formula, space group, method, ⟨d⟩ from the N site to its 2 NNs [Å]
CuAg2N, C2/m, r2SCAN meta-GGA, 1.922